{"compound": "HfSiSe", "space_group": "P4/nmm", "system": "+2% biaxial strain in the (100) plane", "method": "PET-OMat-S (machine-learned potential)", "lowest optical phonon at the zone centre (negative if imaginary) [cm⁻¹]": 79.45}
{"compound": "Ca3Ga2O6", "space_group": "I4/mmm", "system": "+2% uniaxial strain along [100]", "method": "HSE06", "calculated smallest direct gap [eV]": 4.038, "median energy of the optical transitions [eV]": 10.33}
{"compound": "trigonal Ba3CaRu2S9", "space_group": "P-3m1, trigonal", "method": "r²SCAN", "formation energy [eV per atom]": -1.24}
{"compound": "Ag7Bi3", "space_group": "C2/m", "method": "r²SCAN", "density of states within about 0.2 eV of the Fermi level [states/eV per atom]": 0.338}